Simulation summary

compound, symmetry, method, computed energy gap [eV], expt.
CsAs4O6Cl, R3m, DD-r²SCANH with spin-orbit coupling, 6.14, -
CoS, Fm-3m, r2SCAN, 0.00, -
LiBeN, R3m, HSE06, 3.92, -
Cs2CdBr4, P21/m, PBE, 3.39, -
Hg2GeSe4, I-4, HSE06, 1.24, band gap 1.17 eV (low-temperature tetragonal)
KFeRuF7, Imma, r2SCAN, 0.08, -
Sb(AsF6)F2, P1, HSE06, 6.08, -
BaB2O3F2, Pnc2, PBE, 6.64, -